crystal	symmetry	case	functional	remark	result
bixbyite In2O3	-	point defect Li_In, charge -1, spin 1/2, on the In site with 6 O at a mean 2.19 Å, about C1 symmetry, nucleus: O with 1 Li at 2.09 Å and 3 In at 2.15 to 2.18 Å, 2.92 Å from the atom with the most spin	HSE06	this charge is never the stable one	¹⁷O isotropic hyperfine coupling constant -5.49 MHz; b(¹⁷O) in A∥ = a + 2b -6.45 MHz; ¹⁷O quadrupole coupling constant 2.65 MHz; η 0.22; spin density integrated over the atom's Voronoi cell 0.035 electrons; PAW-sphere s spin population of the atom 0.001 electrons
molybdenum at the coincidence interface joining Ru(0001) to a graphene bilayer	-	solute coverage of one atom per 0.82 nm², surface unit cells matched 13:16, relative rotation 13.9°, -1% and -1% strain on graphene	rev-vdW-DF2	the same calculation in r2SCAN missed its lab check; an idealized interface, with no sites tried inside the graphene	Rice-Wang work-of-separation change ΔW_sep per segregated atom ending up on the exposed graphene (positive if strengthening) 6.86 eV
a bilayer of PtSSe (S-Pt-Se from the bottom) on H-MoTe2 with its upper layer shifted 1/6 of the cell's long diagonal from AbA AcB stacking	-	sites lettered from the bottom, anions in capitals, strained to a common lattice, AbA BaC is at 1/3	r2SCAN+rVV10	not checked against measurements	relative stacking energy (AbA BaC set to zero) 60.20 meV per unit cell; vertical distance between the nearest atomic planes of adjacent layers 3.628 Å; ΔV (top vacuum − bottom vacuum) 505.4 mV
In2O3 in the Ia-3 structure with 3.12% substitution of In by Zr (9.5×10²⁰ cm⁻³)	-	periodic array of neutral dopants, site beside 6 O, at the undoped r2SCAN lattice, site symmetry 2	r²SCAN	not checked against measurements; another form is close in energy, and other methods may prefer it	(EF − E_CBM)_SOC − (EF − E_CBM)_noSOC for the rigid-band pristine host with the same number of electrons -0.001 eV
HfF4(100) with one added HfF4 unit	-	reaction Hf* + 4 F* + Hacac(g) → HfF3(acac)(g) + HF(g) at the added Hf atom (originally bonded to 6 F), surface unit cell of 1.52 nm²	r2SCAN+rVV10	this method missed its lab check on which materials etch	overall reaction energy per atom removed 1.82 eV
Ta-terminated rock-salt TaN(111) / C11b MoSi2(110) junction	-	lower crystal first, 7:3 ratio of surface cells, max. strain 2.6%, 19° between close-packed directions of adjacent crystals	r²SCAN	this method missed its lab check; an idealized interface	Wad (MoSi2 on TaN) 4.76 J/m2
amorphous InGaZnO4 (a-InGaZnO4)	-	Ga atom (bonded to 4 O; 3.11 Å from the defect) at interstitial H (charge -1; as H on metal; nearest metals In at 1.8 Å, In at 1.9 Å, Ga at 3.1 Å, Ga at 3.2 Å and Zn at 3.4 Å)	LAK on r2SCAN geometries	such values missed their lab check; a learned potential made the glass; usually not the lowest form at this charge; includes a lasting rearrangement of the glass	NQCC C_Q for Ga-71 -13.5 MHz
hydroxylated α-cristobalite SiO2(101) with 4.9 single silanols per nm²	-	reaction O-HfCl3* + MeNH2 → O-HfCl2(NHMe)* + HCl (co-reactant's ligand exchange; following O-H* + HfCl4 → O-HfCl3* + HCl; the grafted Hf is bonded to one O and one OH of the surface), surface cell area 1.63 nm²	ωB97M-V//r2SCAN+rVV10	not checked against measurements	ΔE_ads before reaction (negative if bound) -1.38 eV; reaction energy from separated reactants to separated products 0.87 eV; reaction energy from separated reactants to separated products, best site found 0.76 eV; ΔE_rxn from the separated reactants to the adsorbed products, prior to desorption 0.59 eV; product desorption energy 0.29 eV
conversion of adsorbed Ir(acac)2 and adsorbed O to adsorbed Ir(CH3C(O)CC(CH3)O)(acac) and adsorbed OH on Ir(111)	-	acac: acetylacetonate	harmonic transition-state theory on r2SCAN+rVV10//rev-vdW-DF2	the same calculation in rev-vdW-DF2 missed its lab check on barriers; the barrier may be too low, as DFT didn't follow the whole path	log10 of the forward rate constant in site⁻¹ s⁻¹ at 200 °C and unit coverages -2.6; log10 of the forward rate constant in site⁻¹ s⁻¹ at 300 °C and unit coverages -0.1; log10 of the forward rate constant in site⁻¹ s⁻¹ at 400 °C and unit coverages 1.7; lg(k_rev/s⁻¹) at 300 °C, site-normalised, unit coverages -4.8
COH(ads) → OH(ads) + C(ads) on Mo(111)	-	-	r2SCAN+rVV10//rev-vdW-DF2	the same calculation in rev-vdW-DF2 missed its lab check	activation energy (Ea) relative to the adsorbed reactant state 0.36 eV
one Rh atom on free-standing monolayer 1T-HfSe2 with two Se vacancies, one in each face and as close as they can be	-	-	r2SCAN+rVV10	this method missed its lab check; the empty opening is metastable	E_ads at the most favorable site, referenced to the isolated atom, positive for binding 6.91 eV; energy at the top of the pass-through barrier, relative to the atom far from the sheet -5.59 eV; E_f at the lowest-energy site (μ_Rh = bulk Rh) -1.13 eV; energy of the penetration transition state referenced to bulk Rh 0.19 eV; ΔE at the most stable site, relative to an adatom on the defect-free sheet -2.81 eV; energy change from an adatom on the pristine sheet to the transition state for crossing the sheet -1.49 eV
amorphous WO3 slab with a surface OH density of 4.1 per nm², modeling the native oxide on tungsten	-	reaction O-[C3H9Si]* + HfCl4 → O-HfCl3* + [C3H9Si]Cl at a full inhibitor layer of (dimethylamino)trimethylsilane (bound by SiMe3(NMe2) + H* → SiC3H9* + C2H7N; 2.7 per nm²), less one molecule per cell,, 10 Pa gas pressure, 1.46 nm² cell	transition-state theory on r2SCAN+rVV10	not checked against measurements; one patch of a glass that a learned potential made; with estimated vibrations	log10 of the prefactor of the reaction from the adsorbed state in s⁻¹ at 250 °C 13.1; log10 of the surface reaction rate constant relative to the adsorbed state, k in s⁻¹, T = 250 °C -7.1
beta-Si3N4	-	point defect Cr_Si, total magnetic moment 1 μB for q = +1 and 2 μB for q = 0	r²SCAN	from an extrapolated curve; such barriers missed their lab check, and real ones can be far lower	classical hole capture barrier at charge 0 from the configuration coordinate diagram 0.02 eV; hole capture barrier from Marcus theory (initial charge state 0) 0.02 eV
cubic Co	Fm-3m	-	r2SCAN on rescaled PBEsol geometries	not checked against measurements	area-normalized bulk ballistic conductance G_bal/A along [110] at room temperature 1.30 ×10¹⁵ S/m²
Ge–Ge bond oxidation in Ge(GeH3)2(OH)-GeH3 (a germanium cluster model) by H2O2 in aqueous solution	-	3 additional explicit water molecules, 1 M etchant, single-step oxidation	PBE0-D3(BJ)/SMD//B3LYP-D4	this method missed its lab check; B3LYP-D4 and ωB97M-V disagree, so the saddle may be misplaced; ωB97M-V's barriers for Ge and SiGe are far above those from measured etch rates	Gibbs free energy barrier at 25 °C (largest rise from the reactants or any preceding minimum) 134.1 kJ/mol; log10 of the reaction rate per bond in 1/s from the Eyring equation at 25 °C with 1 M etchant -10.7
short-circuited IrO2(100)/Hf0.5Zr0.5O2(001)/IrO2(100) capacitor with a polar Pca2_1 film and O-terminated electrodes	-	8 cation planes thick, ordered alloy, rutile IrO2 strained to fit the film, abrupt single-domain model, polarization counted from cubic fluorite	PBEsol on r2SCAN+rVV10 geometries	not checked against measurements; the film became distorted at an interface	normal component of the electric field within the film (negative if directed against the polarisation) -9.1 MV/cm